First-principles data

* Ag₃Pt (Pm-3m): vdW-DF2 (remark: without LO-TO splitting) highest Γ-point phonon frequency 160 cm^-1
* Cs2MgBrClI2 (Immm): PET-MAD-S 1.6+D3(BJ) (machine-learned potential) (remark: without LO-TO splitting) highest Γ-point phonon frequency 203 cm^-1
* SnNa₂O₃ (C2/c): DFT-PBEsol (remark: without LO-TO splitting) highest Γ-point phonon frequency 668 cm^-1
* Bi₂S₃ (R-3c): SevenNet-0 (machine-learned potential) (remark: without LO-TO splitting) highest Γ-point phonon frequency 292 cm^-1